Computed values

With GGA-PBEsol, we obtain for FeCu2Al4 (R-3m) an atomic volume of 13.5 Å³ per atom.
Calculations on the neutral point defect V$_\text{Co}$ in Ca3 Co1 O6 Rh1 (R-3c) (44-atom cell, μ$_i$ = μ$_i$(pure element)) with r²SCAN (remark: doubtful: the run may have ended in a false, metastable or unconverged electronic or spin state) yield a defect formation enthalpy ΔH$_f$ of 2.01 eV.
Calculations on the (110) Cd1 Pb4 S5 surface (I4) (19.4 Å slab) with GGA-PBEsol yield an EA of 3.36 eV.
With r²SCAN, we obtain for the point defect Cr$_\text{V}$ in 211 MAX phase vanadium aluminum carbide (1 in every 16 substituted) an average DOS within approximately ±0.4 eV of the Fermi level of 0.551 states/eV per atom.